DFT results

InCu7O4 (space group C2/m) (-3% biaxial strain in the (100) plane, other dimensions held) was studied in GGA-PBEsol, where its mean in-plane stress (negative in compression) equals -6.803 GPa.